Computed values

CuAgAl2O4 in P-6m2, m/n superlattice, m = 1, n = 1
functional: LAK
remark: doubtful
harmonic mean of the directional hole effective masses: 6.275 m_0

AsN2F5 in Immm
functional: rVV10
remark: doubtful
harmonic mean of the directional hole effective masses: 4.143 m_0

BaZnS2O8 in R-3
functional: DFT (PBEsol)
remark: doubtful
harmonic mean of the directional hole effective masses: 2.994 m_0

Zn7Se5Te2 in R3m
functional: DFT (r2SCAN)
harmonic mean of the directional hole effective masses: 0.289 m_0